Task: estimate the r2SCAN + spin-orbit coupling result for Ba<sub>2</sub>Se<sub>3</sub> (#109).
Answer: VB spin splitting 6 meV and conduction-band spin splitting Δ<sub>c</sub> 7 meV

Q: What does r2SCAN + spin-orbit coupling give for C<sub>14</sub>H<sub>11</sub>BrClNO (#2)?
A: The VB spin splitting is 0.00 meV, the α (VB spin splitting) is 0.00 eV Å, the conduction-band spin splitting Δ<sub>c</sub> is 0.00 meV and the linear spin-splitting coefficient of the conduction band is 0.00 eV Å.